Computed values

When a neutral Sb vacancy (site 2 of 5) in In2Ga4AsSb5 (Pm) (24-atom cell, from the pure elements) is calculated with SevenNet-0 (machine-learned potential), the formation enthalpy is 1.78 eV.

When a neutral Al-on-C antisite (6-fold site) in Al8C3N4 (R-3m) (45-atom cell, from the pure elements) is calculated with PET-OMAD-S (machine-learned potential), the formation enthalpy is 5.76 eV.

We ran DFT-PBEsol on S(Hg)× (site 2 of 2) in Cd3 Hg2 S5 (No. 160) (relative to the pure elements, supercell of 30 atoms) and found that its formation enthalpy is 2.19 eV.

When V(N)× (next to 6 Sc) in In1 N4 Sc3 (No. 123) (relative to the pure elements, supercell of 32 atoms) is calculated with DFT-PBEsol, the formation enthalpy is 3.88 eV.

We ran MACE-MPA-0 (machine-learned potential) on V(O)× (site 2 of 6) in Mg1 O2 Zn1 (No. 8) (relative to the pure elements, supercell of 36 atoms) and found that its formation enthalpy is 5.98 eV.

We ran SevenNet-l3i5 (machine-learned potential) on Al(In)× in Al2 In1 N3 (No. 36) (relative to the pure elements, supercell of 48 atoms) and found that its formation enthalpy is -2.63 eV.

When a neutral Al interstitial in wurtzite AlN (P63mc) (36-atom cell, Al-rich) is calculated with r2SCAN+D3(BJ) (remark: doubtful: it includes the strain energy of another functional's geometry), the formation enthalpy is 10.31 eV.

We ran MACE-MPA-0 (machine-learned potential) on a neutral Ge vacancy (site 1 of 4) in SnSi4CGe4 (Cm) (30-atom cell, from the pure elements) and found that its formation enthalpy is 0.64 eV.